Relaxed structures from a DFT study of the reaction SiCl3* + H* → SiCl2* + HCl(g) (elimination from an adsorbed fragment; the group's Cl leaves with the other site's H) at two bonded surface atoms (Ge-SiCl3 and Ge-H) on otherwise H-covered Ge(110)

They can include metastable forms and reference structures, such as a clean host or a free molecule. Learned potentials proposed many of the starting structures, and made any amorphous part.

A slab (Cl3Ge60H23Si), relaxed in r2SCAN+rVV10 with the first 24 atoms held:
87
Lattice="12.0007 0 0 0 11.3144 0 0 0 25" pbc="T T F"
H 0 0.889 6
H 4 0.889 6
H 8.001 0.889 6
H 2 3.354 6
H 6 3.354 6
H 10.001 3.354 6
H 0 6.546 6
H 4 6.546 6
H 8.001 6.546 6
H 2 9.011 6
H 6 9.011 6
H 10.001 9.011 6
Ge 0 0 7.257
Ge 4 0 7.257
Ge 8.001 0 7.257
Ge 2 4.243 7.257
Ge 6 4.243 7.257
Ge 10.001 4.243 7.257
Ge 0 5.657 7.257
Ge 4 5.657 7.257
Ge 8.001 5.657 7.257
Ge 2 9.9 7.257
Ge 6 9.9 7.257
Ge 10.001 9.9 7.257
Ge 0.002 1.415 9.236
Ge 4 1.413 9.239
Ge 7.998 1.415 9.236
Ge 2.004 2.829 9.234
Ge 5.996 2.829 9.234
Ge 10 2.826 9.234
Ge 0.002 7.074 9.234
Ge 7.998 7.074 9.234
Ge 2.002 8.483 9.233
Ge 5.998 8.483 9.233
Ge 10.001 8.482 9.234
Ge 4 7.069 9.255
Ge 2.005 4.245 11.224
Ge 5.995 4.245 11.224
Ge 10 4.253 11.214
Ge 0.002 5.66 11.223
Ge 7.997 5.66 11.223
Ge 2.003 9.893 11.224
Ge 5.997 9.893 11.223
Ge 10 9.894 11.226
Ge 0 11.31 11.224
Ge 4 11.31 11.232
Ge 8 11.31 11.223
Ge 4 5.666 11.274
Ge 4 1.392 13.238
Ge 8.008 1.429 13.199
Ge 11.993 1.43 13.2
Ge 2.006 2.819 13.201
Ge 5.994 2.819 13.201
Ge 10 2.846 13.201
Ge 8.002 7.064 13.222
Ge 11.998 7.064 13.222
Ge 1.986 8.492 13.226
Ge 6.014 8.492 13.226
Ge 10 8.483 13.224
Ge 4 7.092 13.297
Ge 8.016 0.018 15.172
Ge 11.985 0.019 15.173
Ge 1.988 4.224 15.185
Ge 6.012 4.224 15.184
Ge 10.001 4.254 15.187
Ge 0.002 5.634 15.194
Ge 7.998 5.633 15.193
Ge 1.96 9.931 15.183
Ge 6.04 9.931 15.182
Ge 10.001 9.932 15.183
Ge 4 11.266 15.22
Ge 4 5.615 15.285
H 8.017 0.911 16.427
H 11.984 0.911 16.427
H 1.97 3.291 16.407
H 6.031 3.291 16.406
H 10.001 3.346 16.431
H 0.004 6.534 16.441
H 7.995 6.533 16.441
H 1.856 9.017 16.411
H 6.145 9.018 16.411
H 10 9.051 16.447
H 4.001 0.856 16.468
Si 3.999 6.37 17.586
Cl 4.004 8.362 18.069
Cl 2.348 5.585 18.523
Cl 5.645 5.579 18.525

A slab (Cl2Ge60H22Si), relaxed in r2SCAN+rVV10 with the first 24 atoms held:
85
Lattice="12.0007 0 0 0 11.3144 0 0 0 25" pbc="T T F"
H 0 0.889 6
H 4 0.889 6
H 8.001 0.889 6
H 2 3.354 6
H 6 3.354 6
H 10.001 3.354 6
H 0 6.546 6
H 4 6.546 6
H 8.001 6.546 6
H 2 9.011 6
H 6 9.011 6
H 10.001 9.011 6
Ge 0 0 7.257
Ge 4 0 7.257
Ge 8.001 0 7.257
Ge 2 4.243 7.257
Ge 6 4.243 7.257
Ge 10.001 4.243 7.257
Ge 0 5.657 7.257
Ge 4 5.657 7.257
Ge 8.001 5.657 7.257
Ge 2 9.9 7.257
Ge 6 9.9 7.257
Ge 10.001 9.9 7.257
Ge 0.005 1.417 9.234
Ge 3.995 1.424 9.228
Ge 8 1.422 9.232
Ge 1.997 2.839 9.25
Ge 5.998 2.832 9.24
Ge 10.006 2.831 9.239
Ge 0.001 7.066 9.242
Ge 3.995 7.067 9.243
Ge 8.005 7.076 9.232
Ge 2 8.486 9.237
Ge 5.996 8.474 9.231
Ge 10.006 8.488 9.238
Ge 0.007 0.018 11.235
Ge 3.982 0.018 11.23
Ge 10.003 4.245 11.228
Ge 5.998 4.254 11.226
Ge 0.011 5.664 11.244
Ge 3.987 5.66 11.243
Ge 8.004 5.661 11.219
Ge 1.994 9.898 11.229
Ge 5.988 9.929 11.204
Ge 10.017 9.902 11.232
Ge 8.01 11.31 11.223
Ge 2.002 4.225 11.267
Ge 7.996 1.448 13.18
Ge 0.034 1.458 13.208
Ge 3.965 1.491 13.177
Ge 10.021 2.845 13.235
Ge 5.997 2.852 13.231
Ge 8.027 7.065 13.216
Ge 5.986 8.427 13.191
Ge 1.991 8.478 13.218
Ge 10.024 8.475 13.216
Ge 0.011 7.029 13.271
Ge 3.964 7.029 13.276
Ge 1.978 2.954 13.372
Ge 5.981 10.117 14.901
Ge 3.941 0.041 15.176
Ge 8.042 0.007 15.192
Ge 11.99 0.032 15.177
Ge 5.99 4.29 15.197
Ge 10.041 4.286 15.196
Ge 3.888 5.543 15.236
Ge 0.12 5.572 15.237
Ge 8.019 5.638 15.183
Ge 1.966 9.935 15.171
Ge 10.027 9.911 15.183
Ge 1.988 3.976 15.652
H 4.055 0.92 16.43
H 7.941 0.905 16.436
H 11.991 0.896 16.449
H 6.031 3.359 16.424
H 9.973 3.355 16.423
H 11.941 6.548 16.421
H 8.036 6.586 16.395
H 1.991 9.087 16.451
H 10.005 9.057 16.461
H 4.582 8.342 16.844
Si 4.201 6.931 17.156
Cl 2.499 7.003 18.311
Cl 5.7 6.21 18.373

A slab (Cl2Ge60H24Si), relaxed in r2SCAN+rVV10 with the first 24 atoms held:
87
Lattice="12.0007 0 0 0 11.3144 0 0 0 25" pbc="T T F"
H 0 0.889 6
H 4 0.889 6
H 8.001 0.889 6
H 2 3.354 6
H 6 3.354 6
H 10.001 3.354 6
H 0 6.546 6
H 4 6.546 6
H 8.001 6.546 6
H 2 9.011 6
H 6 9.011 6
H 10.001 9.011 6
Ge 0 0 7.257
Ge 4 0 7.257
Ge 8.001 0 7.257
Ge 2 4.243 7.257
Ge 6 4.243 7.257
Ge 10.001 4.243 7.257
Ge 0 5.657 7.257
Ge 4 5.657 7.257
Ge 8.001 5.657 7.257
Ge 2 9.9 7.257
Ge 6 9.9 7.257
Ge 10.001 9.9 7.257
Ge 0.001 1.416 9.235
Ge 4 1.414 9.239
Ge 7.999 1.416 9.235
Ge 2.002 2.828 9.237
Ge 5.998 2.828 9.237
Ge 10 2.825 9.233
Ge 0.001 7.073 9.234
Ge 4 7.071 9.243
Ge 7.999 7.074 9.234
Ge 2.001 8.484 9.235
Ge 5.999 8.484 9.235
Ge 10.001 8.484 9.236
Ge 0.001 -0.001 11.225
Ge 3.999 0.001 11.235
Ge 7.999 -0.001 11.225
Ge 2.003 4.241 11.231
Ge 5.997 4.24 11.231
Ge 10 4.245 11.218
Ge 0.001 5.656 11.222
Ge 4 5.659 11.244
Ge 7.998 5.656 11.222
Ge 2.001 9.898 11.225
Ge 5.998 9.899 11.226
Ge 10.001 9.9 11.226
Ge 4 1.402 13.241
Ge 8.001 1.419 13.212
Ge 11.998 1.422 13.21
Ge 2.003 2.827 13.225
Ge 5.997 2.826 13.225
Ge 9.999 2.831 13.206
Ge 4 7.084 13.245
Ge 8.005 7.066 13.214
Ge 11.996 7.064 13.215
Ge 1.99 8.486 13.22
Ge 6.009 8.486 13.22
Ge 10.001 8.485 13.218
Ge 11.983 0.002 15.183
Ge 10.003 4.249 15.179
Ge 1.996 4.256 15.198
Ge 6.011 4.258 15.199
Ge 4.003 5.646 15.229
Ge 8.013 5.643 15.187
Ge 11.995 5.641 15.19
Ge 1.969 9.92 15.186
Ge 6.019 9.914 15.191
Ge 9.995 9.919 15.188
Ge 3.996 11.273 15.217
Ge 8.004 11.312 15.185
H 8.004 0.891 16.439
H 11.987 0.894 16.438
H 9.999 3.347 16.428
H 6.01 3.357 16.446
H 8.043 6.553 16.426
H 11.969 6.551 16.429
H 1.897 9.015 16.43
H 6.081 9.003 16.433
H 9.995 9.03 16.446
H 3.996 0.856 16.47
H 1.999 3.361 16.45
Si 4.011 6.777 17.345
H 3.977 8.253 17.336
Cl 2.379 6.162 18.438
Cl 5.704 6.251 18.39

A slab (Cl2Ge60H22Si), relaxed in r2SCAN+rVV10 with the first 24 atoms held:
85
Lattice="12.0007 0 0 0 11.3144 0 0 0 25" pbc="T T F"
H 0 0.889 6
H 4 0.889 6
H 8.001 0.889 6
H 2 3.354 6
H 6 3.354 6
H 10.001 3.354 6
H 0 6.546 6
H 4 6.546 6
H 8.001 6.546 6
H 2 9.011 6
H 6 9.011 6
H 10.001 9.011 6
Ge 0 0 7.257
Ge 4 0 7.257
Ge 8.001 0 7.257
Ge 2 4.243 7.257
Ge 6 4.243 7.257
Ge 10.001 4.243 7.257
Ge 0 5.657 7.257
Ge 4 5.657 7.257
Ge 8.001 5.657 7.257
Ge 2 9.9 7.257
Ge 6 9.9 7.257
Ge 10.001 9.9 7.257
Ge 0.001 1.416 9.235
Ge 4 1.415 9.237
Ge 7.999 1.416 9.236
Ge 2.001 2.827 9.238
Ge 5.999 2.829 9.238
Ge 10.001 2.828 9.236
Ge 0.001 7.076 9.233
Ge 4.001 7.072 9.24
Ge 8 7.075 9.233
Ge 2.002 8.486 9.237
Ge 6 8.484 9.237
Ge 10 8.486 9.237
Ge 0.002 0.003 11.227
Ge 3.998 0.005 11.234
Ge 7.999 0 11.231
Ge 6.002 4.244 11.23
Ge 9.999 4.248 11.223
Ge 2.003 4.251 11.23
Ge 0 5.662 11.227
Ge 4.003 5.662 11.244
Ge 8 5.663 11.224
Ge 2.001 9.899 11.229
Ge 5.996 9.904 11.229
Ge 10.003 9.902 11.228
Ge 0 1.425 13.212
Ge 3.998 1.42 13.226
Ge 8 1.417 13.217
Ge 1.996 2.842 13.245
Ge 6.001 2.828 13.222
Ge 10.001 2.834 13.213
Ge -0.001 7.074 13.217
Ge 4.003 7.085 13.241
Ge 8.001 7.076 13.216
Ge 1.996 8.489 13.229
Ge 6.009 8.501 13.25
Ge 9.998 8.492 13.225
Ge 11.995 0.004 15.184
Ge 1.988 4.248 15.243
Ge 6.011 4.258 15.193
Ge 9.997 4.258 15.184
Ge 3.998 5.634 15.231
Ge 11.993 5.644 15.204
Ge 8.007 5.65 15.184
Ge 1.989 9.933 15.189
Ge 6.013 9.91 15.239
Ge 10.004 9.924 15.196
Ge 4.009 11.291 15.208
Ge 8.002 11.304 15.206
H 0 0.907 16.432
H 3.981 0.897 16.444
H 8.023 0.905 16.445
H 6.018 3.359 16.442
H 9.988 3.361 16.435
H 8.025 6.562 16.422
H 11.942 6.568 16.432
H 1.945 9.034 16.439
H 10.018 9.03 16.449
H 4.298 8.323 17.151
Si 4.086 6.863 17.284
Cl 5.637 6.151 18.434
Cl 2.349 6.593 18.353

A slab (Cl3Ge60H25Si), relaxed in r2SCAN+rVV10 with the first 24 atoms held:
89
Lattice="12.0007 0 0 0 11.3144 0 0 0 25" pbc="T T F"
H 0 0.889 6
H 4 0.889 6
H 8.001 0.889 6
H 2 3.354 6
H 6 3.354 6
H 10.001 3.354 6
H 0 6.546 6
H 4 6.546 6
H 8.001 6.546 6
H 2 9.011 6
H 6 9.011 6
H 10.001 9.011 6
Ge 0 0 7.257
Ge 4 0 7.257
Ge 8.001 0 7.257
Ge 2 4.243 7.257
Ge 6 4.243 7.257
Ge 10.001 4.243 7.257
Ge 0 5.657 7.257
Ge 4 5.657 7.257
Ge 8.001 5.657 7.257
Ge 2 9.9 7.257
Ge 6 9.9 7.257
Ge 10.001 9.9 7.257
Ge 0.002 1.416 9.236
Ge 4.001 1.414 9.238
Ge 7.999 1.416 9.235
Ge 2.002 2.828 9.236
Ge 5.998 2.828 9.237
Ge 10.001 2.825 9.233
Ge 0.002 7.073 9.234
Ge 4 7.071 9.243
Ge 7.999 7.074 9.234
Ge 2.002 8.484 9.235
Ge 5.999 8.484 9.235
Ge 10.001 8.484 9.235
Ge 4 0.001 11.233
Ge 7.999 -0.001 11.225
Ge 2.003 4.242 11.23
Ge 5.998 4.24 11.231
Ge 10 4.245 11.219
Ge 0.001 5.657 11.222
Ge 4.001 5.66 11.246
Ge 7.999 5.657 11.222
Ge 2.003 9.897 11.227
Ge 5.998 9.897 11.227
Ge 10 9.9 11.225
Ge 0.002 11.313 11.225
Ge 4.004 1.401 13.239
Ge 8.002 1.419 13.212
Ge 11.996 1.42 13.211
Ge 2.004 2.82 13.218
Ge 5.999 2.826 13.224
Ge 9.999 2.832 13.207
Ge 4.001 7.081 13.249
Ge 8.004 7.067 13.215
Ge 11.996 7.071 13.212
Ge 1.992 8.486 13.223
Ge 6.009 8.487 13.223
Ge 9.999 8.488 13.219
Ge 8.005 0 15.187
Ge 11.987 0.001 15.184
Ge 6.016 4.248 15.202
Ge 1.992 4.271 15.178
Ge 10 4.25 15.181
Ge 4.014 5.642 15.237
Ge 8.01 5.643 15.188
Ge 11.986 5.649 15.187
Ge 1.974 9.923 15.188
Ge 6.019 9.918 15.191
Ge 9.996 9.921 15.19
Ge 3.998 11.278 15.216
H 8.005 0.895 16.439
H 11.991 0.896 16.438
H 1.964 3.361 16.432
H 10.005 3.353 16.433
H 8.038 6.553 16.427
H 11.97 6.553 16.43
H 1.905 9.019 16.433
H 6.079 9.012 16.436
H 9.994 9.03 16.446
H 4.001 0.863 16.464
H 6.015 3.351 16.451
Si 4.009 6.78 17.348
H 3.972 8.255 17.319
H 3.04 3.114 17.951
Cl 2.356 6.178 18.417
Cl 5.688 6.258 18.407
Cl 3.864 2.684 18.842

A slab (Cl3Ge60H23Si), relaxed in r2SCAN+rVV10 with the first 24 atoms held:
87
Lattice="12.0007 0 0 0 11.3144 0 0 0 25" pbc="T T F"
H 0 0.889 6
H 4 0.889 6
H 8.001 0.889 6
H 2 3.354 6
H 6 3.354 6
H 10.001 3.354 6
H 0 6.546 6
H 4 6.546 6
H 8.001 6.546 6
H 2 9.011 6
H 6 9.011 6
H 10.001 9.011 6
Ge 0 0 7.257
Ge 4 0 7.257
Ge 8.001 0 7.257
Ge 2 4.243 7.257
Ge 6 4.243 7.257
Ge 10.001 4.243 7.257
Ge 0 5.657 7.257
Ge 4 5.657 7.257
Ge 8.001 5.657 7.257
Ge 2 9.9 7.257
Ge 6 9.9 7.257
Ge 10.001 9.9 7.257
Ge 0.001 1.415 9.236
Ge 4.001 1.415 9.236
Ge 8 1.417 9.236
Ge 2.001 2.827 9.237
Ge 5.999 2.83 9.239
Ge 10.002 2.828 9.236
Ge 0.001 7.075 9.234
Ge 4 7.072 9.24
Ge 8 7.074 9.233
Ge 2.002 8.485 9.238
Ge 6 8.483 9.236
Ge 10 8.486 9.238
Ge 0.002 0.002 11.227
Ge 3.997 0.004 11.233
Ge 7.999 0.001 11.23
Ge 6.003 4.244 11.231
Ge 9.999 4.247 11.223
Ge 2.003 4.253 11.227
Ge -0.001 5.662 11.228
Ge 4.004 5.662 11.244
Ge 8.001 5.663 11.224
Ge 2.001 9.898 11.23
Ge 5.996 9.904 11.227
Ge 10.002 9.901 11.228
Ge 4.001 1.417 13.225
Ge 7.999 1.419 13.216
Ge 11.999 1.424 13.213
Ge 1.997 2.836 13.237
Ge 6 2.831 13.225
Ge 10.001 2.834 13.213
Ge -0.001 7.077 13.216
Ge 4.003 7.084 13.24
Ge 8.003 7.073 13.217
Ge 1.997 8.49 13.232
Ge 6.012 8.496 13.243
Ge 9.997 8.495 13.228
Ge -0.001 0.007 15.187
Ge 1.986 4.272 15.208
Ge 6.008 4.253 15.202
Ge 9.991 4.255 15.186
Ge 4.003 5.642 15.237
Ge 8.002 5.648 15.188
Ge 11.982 5.648 15.204
Ge 1.991 9.935 15.191
Ge 6.014 9.917 15.22
Ge 10.008 9.929 15.199
Ge 4.01 11.293 15.208
Ge 8.005 11.307 15.207
H 0.007 0.912 16.433
H 3.995 0.894 16.444
H 8.01 0.908 16.445
H 6.011 3.356 16.45
H 9.987 3.359 16.437
H 8.025 6.563 16.423
H 11.944 6.568 16.434
H 1.946 9.037 16.44
H 10.018 9.034 16.451
H 4.318 8.347 17.094
H 2.603 3.315 17.305
Si 4.088 6.895 17.278
Cl 2.341 6.686 18.335
Cl 3.21 2.944 18.407
Cl 5.634 6.2 18.436

A slab (Cl2Ge60H22Si), relaxed in r2SCAN+rVV10 with the first 24 atoms held:
85
Lattice="12.0007 0 0 0 11.3144 0 0 0 25" pbc="T T F"
H 0 0.889 6
H 4 0.889 6
H 8.001 0.889 6
H 2 3.354 6
H 6 3.354 6
H 10.001 3.354 6
H 0 6.546 6
H 4 6.546 6
H 8.001 6.546 6
H 2 9.011 6
H 6 9.011 6
H 10.001 9.011 6
Ge 0 0 7.257
Ge 4 0 7.257
Ge 8.001 0 7.257
Ge 2 4.243 7.257
Ge 6 4.243 7.257
Ge 10.001 4.243 7.257
Ge 0 5.657 7.257
Ge 4 5.657 7.257
Ge 8.001 5.657 7.257
Ge 2 9.9 7.257
Ge 6 9.9 7.257
Ge 10.001 9.9 7.257
Ge 0.004 1.421 9.236
Ge 3.996 1.419 9.235
Ge 8 1.427 9.227
Ge 5.994 2.832 9.229
Ge 10.002 2.83 9.233
Ge 0.006 7.068 9.229
Ge 7.998 7.07 9.233
Ge 2.004 8.481 9.236
Ge 5.995 8.48 9.236
Ge 10.001 8.473 9.227
Ge 2.003 2.841 9.258
Ge 3.997 7.06 9.258
Ge 3.997 0.001 11.222
Ge 8.008 0.004 11.205
Ge 5.999 4.245 11.218
Ge 10 4.241 11.225
Ge 0.001 5.656 11.218
Ge 8 5.659 11.224
Ge 2.002 9.9 11.222
Ge 6.007 9.916 11.211
Ge 9.992 9.895 11.204
Ge 11.993 11.299 11.21
Ge 1.998 4.235 11.288
Ge 4.001 5.665 11.289
Ge 4.012 1.39 13.23
Ge 8.007 1.397 13.205
Ge 11.964 1.363 13.219
Ge 6.012 2.804 13.178
Ge 9.996 2.82 13.212
Ge 8.004 7.081 13.212
Ge 11.988 7.096 13.178
Ge 1.987 8.51 13.23
Ge 6.036 8.537 13.22
Ge 9.994 8.504 13.205
Ge 1.971 2.738 13.255
Ge 4.028 7.163 13.255
Ge 6.012 4.228 15.13
Ge 11.989 5.675 15.131
Ge 8.011 -0.001 15.2
Ge 1.973 4.253 15.171
Ge 10.008 4.265 15.168
Ge 7.995 5.636 15.168
Ge 4.029 5.652 15.175
Ge 1.995 9.919 15.214
Ge 6.017 9.93 15.214
Ge 9.99 9.901 15.2
Ge 4.004 11.294 15.213
Ge 11.985 11.285 15.214
H 3.998 0.901 16.448
H 8.033 0.917 16.436
H 11.976 0.901 16.441
H 6.05 3.32 16.368
H 10.03 3.388 16.434
H 7.972 6.513 16.434
H 11.951 6.582 16.369
H 2.002 8.997 16.448
H 6.024 9 16.442
H 9.969 8.984 16.436
Si 2.999 4.948 17.202
Cl 4.077 3.704 18.429
Cl 1.921 6.186 18.436
